DFT results

Crystal & Symmetry & System & Method & Remark & Result \\
\hline
m-phase HfO₂ (P21/c) containing gadolinium at 3.12% and niobium at 3.12% of all cations & - & stress-free, one quasi-random Hf30GdNbO64 cell & DFT-r2SCAN & - & mean static relative permittivity at constant strain 18.2; smallest principal value of εr^S (static) 14.9; intermediate principal static dielectric constant at constant strain 18.9; largest principal static dielectric constant at fixed strain 20.8 \\
Ce-doped t-Hf₀.₂₅Zr₀.₇₅O₂ (P42/nmc, 6.25% Ce on cation sites) & - & stress-free, one quasi-random Zr23Hf7Ce2O64 cell & DFT-r2SCAN & the same calculation in r2SCAN+rVV10 missed its lab check & mean static relative permittivity at constant strain 65.1; smallest principal value of εr^S (static) 19.3; intermediate principal static dielectric constant at constant strain 86.0; largest principal static dielectric constant at fixed strain 89.9 \\
Ba-doped, O-deficient tetragonal ZrO₂ (P42/nmc) with Ba on 6.25% of cation sites and compensating vacancies on 3.12% of O sites & - & clamped to the polar phase's (111) plane at 0% biaxial strain, in its own lowest orientation, one quasi-random Zr30Ba2O62 cell & DFT-r2SCAN & not checked against measurements; the tetragonal cell is distorted, and is tetragonal only on average & min(apc, bpc, cpc) 5.135 Å; middle pseudocubic lattice parameter 5.160 Å; largest pseudocubic lattice parameter 5.221 Å \\
solid Mo2(C8H18N2)3 (C8H18N2 has SMILES CC(C)[N-]CC[N-]C(C)C) & - & molecular crystal, space group C2/c, 2 formula units per primitive cell & rev-vdW-DF2 & - & mean r(Mo–N) 1.978 Å; mean bridged Mo-Mo distance 2.197 Å; shortest intermolecular d(H···H) 2.20 Å; shortest intermolecular carbon–hydrogen contact distance 2.99 Å; shortest intermolecular d(C···C) 3.66 Å \\
Sn at the Σ17 (530)/[001] STGB of body-centered cubic Mo & - & one solute atom per 0.87 nm² & RPBE & only its sign in r2SCAN was checked against measurements & Δ(2γ_int) per solute atom in the Rice-Wang model, solute in the as-cleaved position (negative = embrittling) -1.36 eV \\
wurtzite ZnO & P63mc & interstitial N, charge +2, spin 1/2, about Cs symmetry, nucleus: O with 4 Zn at 1.93 to 1.97 Å, 2.71 Å from the atom with the most spin, mean of 2 alike & r2SCAN on HSE06 geometries & this charge is never the stable one; in a test radical the isotropic part was over 25% off the all-electron value & isotropic part of the ¹⁷O hyperfine tensor -2.60 MHz; ¹⁷O anisotropic hfi parameter (A∥ − a)/2 -1.59 MHz \\
amorphous In-Zn oxide (In:Zn = 1:1) & - & O atom (bonded to 3 In and 1 Zn at 1.95 to 2.28 Å), defect-free, quenched sample 1 & HSE06 on r2SCAN geometries & such values missed their lab check; a learned potential made the glass & oxygen-17 quadrupolar coupling C_Q 2.23 MHz \\
O₂* dissociation to 2 O* on Ir(211) & - & - & rev-vdW-DF2 & not checked against measurements & surface reaction energy ΔE, each adsorbate in its own cell -2.69 eV \\
niobium-doped R3m InGaZnO₄ with a dopant concentration of 3.1×10²¹ cm⁻³ (25% of the gallium sites) & - & crystal with Ga and Zn in separate layers, periodic array of neutral dopants, at the undoped r2SCAN lattice, site symmetry m, no spin-orbit coupling & DFT-r2SCAN & not checked against measurements; another form is close in energy, and other methods may prefer it; dopant states pin the Fermi level, so the carrier count is an estimate & proportion of the CBM wavefunction residing on Nb 2.4 %; conduction band edge spin splitting (minority minus majority) 0.072 eV \\
gaseous pentaethoxoniobium (Nb(OEt)5) & - & C atom (bonded to 2 H, O and C; one of 5 alike), isolated molecule & HSE06 ΔSCF on r2SCAN+rVV10 geometries & its lab check passed, but lacked some of these elements & C 1s CEBE (vs. vacuum, calibrated to one measured line) 291.69 eV; ΔBE(C 1s) vs. gas-phase CH₄ (reference C bonded to 4 H) 0.85 eV \\
stack of SiO2 on relaxed Si0.5Ge0.5(001) & - & interface 1 & TASK & one small model of the interface; the alloy is an ordered stand-in; the same calculation in HSE06 missed its lab check & ΔEv (Si₀.₅Ge₀.₅ VBM − a-SiO₂ VBM) 4.03 eV; height of the amorphous SiO₂ conduction band edge above that of Si₀.₅Ge₀.₅ 3.57 eV \\
diamond-cubic Ge & Fd-3m & P on Ge's site, charge +1 & DFT-PBEsol & the host's gap nearly or wholly closes in this functional & onsite force constant Φii of the phosphorus atom along any direction 10.1 eV/Å² \\
Ni & Fm-3m & solute Cd on the (100) surface, unreconstructed, with the step along [011], on the vicinal (9 -1 1) surface with terraces 11.0 Å wide, one Cd per 7.3 Å of step, with Cd in place of a top-layer Ni atom at the step's foot & RPBE on rescaled PBEsol geometries & - & μ(Cd) 0.0 Bohr magnetons \\
electron ionization of gaseous Ir(PF₃)₂ with neutral loss of Ir(PF₃) to leave PF₃⁺ and 2 free electrons & - & - & B2GP-PLYP-D3(BJ)//ωB97X-D3(BJ) & not checked against measurements & thermochemical threshold Eth(0 K) 12.89 eV \\
gas-phase dissociative ionization e⁻ + Ru(OMe)2 → Ru(OMe)⁺ + OCH3 + 2 e⁻ & - & - & PBE0-D3(BJ)//ωB97X-D3(BJ) & not checked against measurements & thermochemical threshold Eth(0 K) 10.60 eV \\
D022 Al3Nb(112) / 7.3 Cl atoms per nm² / D022 Al3Nb(112) junction & - & listed from the bottom up, close-packed rows parallel, the two leads twinned & r2SCAN + Landauer transport & this method missed its lab check on sharp joins of pure metals; an idealized interface; sensitive to the cell, as the crystal has few channels & areal resistance 31.3 fΩ m²; average probability of electron reflection 75.9 %; Landauer–Büttiker conductance per unit area 0.02423 ×10¹⁵ S/m² \\
the aqueous oxidation of the Ge-H bond of Ge(GeH3)2(OH)-H (a cluster model of germanium) by HO2⁻ & - & 3 further explicit waters, etchant at 1 mol/L, one-step oxidation & LC-ωPBE-D3(BJ)/SMD//B3LYP-D4 & this method missed its lab check; B3LYP-D4 and ωB97M-V disagree, so the saddle may be misplaced; ωB97M-V's barriers for Ge and SiGe are far above those from measured etch rates & free energy of activation ΔG_act (25 °C, max. rise from reactants or any prior minimum) 152.5 kJ/mol; log10 of the per-bond transition state theory rate in s⁻¹ at 25 °C in 1 M etchant -13.9 \\
amorphous indium gallium zinc oxide with an atomic ratio of In:Ga:Zn = 10:1:1 & - & In atom (neighbours O at 2.11, 2.12, 2.13 and 2.15 Å; nearest metal In at 3.32 Å; 2.16 Å from the defect) with the most spin in its sphere at an O vacancy (charge +1; the missing O was bonded to 4 In; nearest metals In at 2.2 Å, In at 2.3 Å, In at 2.4 Å and In at 2.7 Å) & LAK on r2SCAN geometries & a learned potential made the glass; it may ionize in a larger cell; this form is never the stable one in HSE06 & s contribution to the local spin moment in the PAW sphere 0.075 electrons; p-projected spin density integrated over the atomic PAW sphere 0.056 electrons; net spin of d character in the atom's projector augmented-wave sphere 0.003 electrons \\
amorphous indium gallium zinc oxide with an atomic ratio of In:Ga:Zn = 4:2:3 & - & O atom (neighbours Zn at 1.94 Å (which has 4 O), Ga at 2.06 Å (5 O), Zn at 2.12 Å (5 O), In at 2.30 Å (5 O); 3.25 Å from the defect) at an O vacancy (charge 0; the missing O was bonded to 3 In and 1 Zn; nearest metals In at 1.8 Å, Zn at 1.8 Å, In at 2.5 Å, In at 3.1 Å and Zn at 3.6 Å), 1 eV broadening, energy scale calibrated to ZnO's measured peak & r2SCAN with a full core hole & such values missed their lab check; a learned potential made the glass & rising-edge energy at 0.25 Mb in the O K-edge absorption spectrum 531.41 eV; intensity-weighted mean energy of the O K-edge absorption (528–548 eV) 538.43 eV; 1st peak energy in O K-XANES (of 2 peaks) 534.3 eV; position of the 2nd of 2 oxygen K-edge absorption peaks 541.9 eV \\
amorphous indium gallium zinc oxide with an atomic ratio of In:Ga:Zn = 1:2:1 & - & O atom (bonded to 1 In and 2 Ga; 2.96 Å from the defect) at an O vacancy (charge +2; the missing O was bonded to 1 In and 2 Ga; nearest metals In at 1.8 Å, Ga at 2.1 Å, Ga at 2.9 Å, Zn at 3.2 Å and Ga at 3.3 Å) & LAK on r2SCAN geometries & such values missed their lab check; a learned potential made the glass & oxygen-17 quadrupolar coupling C_Q 4.77 MHz \\
Mg adatom on free-standing monolayer 2H-WSe₂ & - & - & dielectric-dependent range-separated hybrid r2SCAN & such values missed their lab check & (+/0) defect level above the top of the valence band 1.17 eV; (+/0) defect level below the bottom of the conduction band 1.41 eV; defect level ε(+1/0) with respect to the vacuum level -4.60 eV \\
hexagonal AlN & P6₃mc & recoil event initiated on the aluminum sublattice, wurtzite structure, bonded to 4 N, 192-atom cell at 0 K, kicked along [0.91 -0.22 -0.69 -1], 48° from pointing at a bonded neighbour, on a line that passes 0.9 Å from the N atom 4.3 Å ahead, one trajectory after a recoil of 42.8 eV & RPBE on r2SCAN geometries & not checked against measurements & maximum potential energy along the trajectory relative to the perfect crystal 30.93 eV \\
CH₃O on Ru(101̄5) & - & - & optB88-vdW//rev-vdW-DF2 & the same calculation in rev-vdW-DF2 missed its lab check & E_f [CH₄(g)/H₂O(g)/H₂(g) reference] -0.11 eV \\
SiO₂/GaN (polar faces) & - & Ga atom (bonded to 3 N at 1.87 to 1.88 Å; 2.4 Å from the defect's centre; 5.7 Å into the GaN from the interface at the Ga face (0001) of GaN) (the lower in binding energy of 2 such) at an N vacancy (charge +3; 5.9 Å into the GaN from the interface at the N face (000-1) of GaN) in a stack & DFT-HSE06 & one small model of the interface & ground-state intrinsic atomic orbital charge q_IAO of Ga 0.90 e \\